DFT results

With PBE, we obtain for gamma-Si₃N₄ (remark: doubtful: it includes the strain energy of another functional's geometry) an energy relative to the P63/m phase of 135.3 meV per atom.